DFT results

| Formula | Symmetry | Case | Functional | Result |
|---|---|---|---|---|
| rhombohedral Li6SrBi2Te | R3m | temperature: 300 | derived from AMSET without the carriers' screening of phonons (r²SCAN's bands fitted to HSE06's, with spin-orbit coupling), and from the phonons' Boltzmann equation (r²SCAN+rVV10) | dimensionless figure of merit at 600 K, optimised over electron concentration, with the phonon thermal conductivity scaled from 300 K 0.83 |
| tetragonal Li12Ca2La2Te3 | P4/nmm | (0 0 1) facet | DFT-PBEsol | specific surface energy 0.38 J m-2 |
| tetragonal BaNd2PdO5 | P4/mbm | - | DFT-r2SCAN | K0 134 GPa |
| orthorhombic CuCr2P2N5 | Cmc2_1 | - | r²SCAN+rVV10 | atomic volume 10.1 Å^3/atom |